First-principles data

crystal	case	functional	remark	quadrupole coupling C_Q of ⁷¹Ga [MHz]
InGaZnO₄ with an amorphous structure	Ga atom (bonded to 4 O; 3.37 Å from the defect) at an O vacancy (charge 0; the missing O was bonded to 2 In and 1 Zn; nearest metals In at 1.7 Å, In at 2.0 Å, Zn at 2.6 Å, Ga at 3.4 Å and Ga at 3.7 Å)	LAK on r2SCAN geometries	such values missed their lab check; a learned potential made the glass	-13.7